* otherwise H-covered Si(111), reaction SnH4(g) → SnH3* + H* (dissociative adsorption) at two neighbouring top atoms (bare Si and bare Si), 1.15 nm² cell: r²SCAN+rVV10 new Sn-Si bond length in the product 2.58 Å, new H-Si bond length in the product 1.50 Å